Computed values

| formula | space group | functional | remark | result |
|---|---|---|---|---|
| orthorhombic ordered Sc0.75Ga0.25N | No. 47 | DFT-PBEsol | - | calculated smallest direct gap 0.407 eV |
| hexagonal ZrTiNSe | No. 187 | hybrid DFT (HSE06) | doubtful: it includes the strain energy of another functional's geometry | formation energy -1.52 eV/atom |
| cubic Hf-Cu-Zn compound HfCuZn2 | No. 216 | hybrid DFT (HSE06) | - | formation energy -0.15 eV/atom |
| cubic indium cobalt bismuth antimonide (In4Co4BiSb3) | No. 215 | revTPSS | doubtful: it includes the strain energy of another functional's geometry | formation energy 0.02 eV/atom |